First-principles data

At the r²SCAN level, Y<sub>3</sub>Ga<sub>4</sub>Al<sub>2</sub> (C2/m, no. 12) (remark: metallic, and in good metals electrons carry most of the heat) shows a bulk over shear modulus of 1.31, a longitudinal sound speed of 5.50 km/s, a transverse sound speed of 3.38 km/s, a mean sound speed of 3.73 km/s, a Debye temperature of 401 K and a minimum lattice thermal conductivity of 0.89 W/(m K).

At the r²SCAN level, La<sub>2</sub>Zr<sub>3</sub>Zn<sub>2</sub> (R3m, no. 160) (remark: metallic, and in good metals electrons carry most of the heat) shows a bulk over shear modulus of 2.00, a longitudinal sound speed of 4.02 km/s, a transverse sound speed of 2.20 km/s, a mean sound speed of 2.45 km/s, a Debye temperature of 250 K and a minimum lattice thermal conductivity of 0.55 W/(m K).

At the r²SCAN level, Ca<sub>10</sub>Pt<sub>7</sub>Ge<sub>3</sub> (P6<sub>3</sub>/mcm, no. 193) (remark: metallic, and in good metals electrons carry most of the heat) shows a bulk over shear modulus of 2.91, a longitudinal sound speed of 3.89 km/s, a transverse sound speed of 1.89 km/s, a mean sound speed of 2.12 km/s, a Debye temperature of 221 K and a minimum lattice thermal conductivity of 0.52 W/(m K).

According to r²SCAN, Y<sub>2</sub>Ru<sub>3</sub>Zn (R-3m, no. 166) (remark: metallic, and in good metals electrons carry most of the heat) has a bulk over shear modulus of 3.32, a longitudinal sound speed of 4.86 km/s, a transverse sound speed of 2.25 km/s, a mean sound speed of 2.54 km/s, a Debye temperature of 289 K and a minimum lattice thermal conductivity of 0.76 W/(m K).